First-principles data

At the HSE06 on r2SCAN geometries level, a Zn atom (neighbours O at 1.95, 1.96 and 2.00 Å; H at 1.63 Å; nearest metal Ga at 2.95 Å; 1.63 Å from the defect) at an O vacancy holding two H (charge 0; as two H on metals; the missing O was bonded to 2 Ga and 1 Zn; nearest metals Ga at 1.9 Å, Zn at 2.1 Å, Ga at 2.5 Å, Ga at 3.1 Å and Zn at 3.4 Å) in non-crystalline InGaZnO4 (remark: such values missed their lab check; a learned potential made the glass) shows a ⁶⁷Zn quadrupole coupling constant (C_Q) of -14.0 MHz and an electric-field-gradient (EFG) asymmetry η of 0.61.